Calculated properties

Task: estimate the DFT (PBEsol) result for perovskite SrZrO3 with 1 Y for Zr and 1 F for O in 8 formula units (lowest arrangement found, stress-free, space group P1, pseudocubic axes a ≤ b ≤ c) (remark: the same calculation in PBEsol on the r2SCAN+rVV10 structure missed its lab check).
Answer: optical permittivity along a 4.42, optical permittivity along b 4.53 and optical permittivity along c 4.53

Task: estimate the PBEsol on r2SCAN+rVV10 geometries result for rocksalt CaO with 8 Ca replaced by Zn in a supercell of 16 formula units (SG P1, 1 SQS cell, unstressed, pc axes a ≤ b ≤ c) (remark: this method missed its lab check).
Answer: optical permittivity along a 4.56, optical permittivity along b 4.51 and optical permittivity along c 4.50

Q: What does PBEsol on r2SCAN+rVV10 geometries give for perovskite BaTiO3 with 4 La for Ba and 4 Ga for Ti in 8 formula units (one quasi-random cell, stress-free, space group Cc, pseudocubic axes a ≤ b ≤ c) (remark: this method missed its lab check)?
A: The optical permittivity along a is 5.67, the optical permittivity along b is 5.67 and the optical permittivity along c is 5.69.

Task: estimate the DFT (PBEsol) result for rutile TiO2 with 2 Y for Ti and 1 Mo for Ti in 16 formula units (lowest arrangement found, stress-free, space group P1, the ideal rutile cell's axes a ≤ b) (remark: the same calculation in PBEsol on the r2SCAN+rVV10 structure missed its lab check; the rutile cell is partly reconstructed; the rutile cell can't hold a distortion that may lower it).
Answer: optical permittivity along a 6.61, optical permittivity along b 6.59 and optical permittivity along c 7.51

Q: What does PBEsol on r2SCAN+rVV10 geometries give for rutile TiO2 with 1 In for Ti and 1 F for O in 16 formula units (lowest arrangement found, stress-free, space group Cm, the ideal rutile cell's axes a ≤ b) (remark: this method missed its lab check)?
A: The optical permittivity along a is 6.89, the optical permittivity along b is 6.89 and the optical permittivity along c is 8.21.

Q: What does DFT-LDA give for defective BaZrO3 in the perovskite structure with 1 O vacancy and 1 Zr-site Ca per 8 f.u. (configuration: lowest-energy found, stress: none, space group: Pm, axes: pseudocubic (a ≤ b ≤ c)) (remark: the same calculation in PBEsol on the r2SCAN+rVV10 structure missed its lab check)?
A: The optical permittivity along a is 4.75, the optical permittivity along b is 4.72 and the optical permittivity along c is 4.81.

Task: estimate the DFT-LDA result for BaTiO3 (perovskite, 8 f.u.) with 1 Al-for-Ti and 1 Nb-for-Ti substitutions (most favorable arrangement found, cell and ions relaxed, space group Cm (No. 8), referred to pseudo-cubic axes a ≤ b ≤ c) (remark: the same calculation in PBEsol on the r2SCAN+rVV10 structure missed its lab check).
Answer: optical permittivity along a 6.04, optical permittivity along b 6.01 and optical permittivity along c 6.01

Task: estimate the DFT (PBEsol) result for La/K co-doped perovskite CaTiO3 (1 La_Ca + 1 K_Ca per 8 f.u.) (lowest arrangement found, stress-free, space group R3, pseudocubic axes a ≤ b ≤ c) (remark: the same calculation in PBEsol on the r2SCAN+rVV10 structure missed its lab check).
Answer: optical permittivity along a 5.94, optical permittivity along b 5.94 and optical permittivity along c 5.94